| Compound | Space group | System | Functional | Remark | Result |
|---|---|---|---|---|---|
| K4HgP2 | #166 | (11-20) plane strained biaxially by -0.5% | LDA | - | energy relative to the unstrained cell 0.236 meV/atom; mean in-plane stress, positive in tension -0.230 GPa |
| hexagonal lithium antimonide | - | (0001) plane strained biaxially by +1.2% | PET-MAD-S 1.6 (machine-learned potential) | - | energy relative to the unstrained cell 1.535 meV/atom; mean in-plane stress, positive in tension 1.015 GPa |
| A15 Mo3Al | #223 | (111) plane strained biaxially by +1.5% | EAM (force field) | - | energy relative to the unstrained cell 7.697 meV/atom; mean in-plane stress, positive in tension 4.983 GPa |
| HfTiNi2Si2 | R3m | -1.5% biaxial strain in the (0001) plane, other dimensions held | HSE06 | doubtful: two programs disagree under PBEsol | energy relative to the unstrained cell 10.04 meV/atom |